Computed values

With HSE06 ΔSCF, we obtain for an O atom (bonded to 1 C at 1.42 Å and 1 Si at 1.68 Å with an angle of 116°; 1.4 Å from the defect's centre; 0.4 Å into the amorphous SiO2 from the interface) at a Si vacancy (charge +1; spin moment 1 μB; 0.7 Å into the 4H-SiC from the interface) in a stack of SiO2 on 4H-SiC(11-20) (remark: atoms' shifts narrowly missed their lab check; one small model of the interface; the mean of any spin-split line; includes a wider rearrangement of the stack; atoms move off their sites) an O 1s chemical shift relative to the same atom in the absence of the defect of 0.86 eV.
Calculations on an O atom (bonded to 3 Ga at 1.88 to 1.97 Å; 4.8 Å from the defect's centre; 1.4 Å into the β-Ga2O3 from the interface) at an O vacancy (charge 0; 6.0 Å into the β-Ga2O3 from the interface) in a stack of β-Ga2O3(-201) capped with amorphous Al2O3 with r2SCAN ΔSCF on HSE06 geometries (remark: atoms' shifts narrowly missed their lab check; one small model of the interface; the glass has partly ordered) yield an O 1s chemical shift relative to the same atom in the absence of the defect of -0.05 eV.